## IrAuF6 in R-3
MACE-MPA-0 (machine-learned potential) results
volume: 16.0 Å³/atom

## Cs2Sr2PAs in P4mm
HSE06 results
volume: 40.4 Å³/atom